Calculated properties

r2SCAN on r2SCAN+rVV10 geometries predicts that a surface Ir atom (bonded to 9 Ir, and to N of the adsorbate; 1.2 Å below the adsorbate-free surface's top heavy atom) beside intact adsorbed NH2 on Ir(111)-(2×2) with 0.25 ML of O in fcc sites (coverage 0.98 per nm²) has a net Bader charge of the iridium atom in the ground state of 0.14 e and a Q_Bader of Ir (final state, incl. core-hole charge) of -0.02 e.